DFT results

With DFT-r2SCAN, we obtain for zirconium substituting for gallium (ZrGa) (4-fold site) in monoclinic Ga₂O₃ (1 in every 12 substituted) a length of lattice vector a of 12.36 Å, a b-axis lattice constant of 3.092 Å, a lattice constant c of 5.924 Å, an average of the 4 shortest interatomic distances from the doping site of 1.968 Å and a ΔV_atom/V_atom of 4.488 %.
Calculations on a neutral missing barium atom (VBa) in Ba₂TaO₄ (I4/mmm, No. 139) (simulation box of 35 atoms) with DFT-HSE06 yield a density of states within about 0.4 eV of the Fermi energy of 0.202 states/eV per atom.